Calculated properties

Calculations on Sr3LaMg8 in R3m with r²SCAN yield an absorption cross section per unit volume of a small sphere in water from 400 to 700 nm of 32 μm²/μm³ and an absorption cross section per unit volume of a small sphere in water from 700 to 1350 nm of 3.9 μm²/μm³.